Computed values

When the IrO2/ZnO/IrO2 stack in short circuit ((0001)-oriented wurtzite film, O-terminated (101) electrodes) (8 cation planes thick, rutile IrO2 strained to fit the film, abrupt single-domain model, at the interface that the polarization points toward) is calculated with r²SCAN+rVV10 (remark: not checked against measurements), the areal density of contacts between zinc in the film and oxygen in the electrode is 8.3 per nm², the shortest contact distance between film Zn and electrode O atoms is 1.96 angstrom, the mean interfacial bond length between film Zn and electrode O is 2.02 angstrom, the areal density of contacts between zinc in the film and iridium in the electrode is 5.5 per nm², the shortest contact distance between film Zn and electrode Ir atoms is 2.59 angstrom and the mean interfacial bond length between film Zn and electrode Ir is 2.74 angstrom.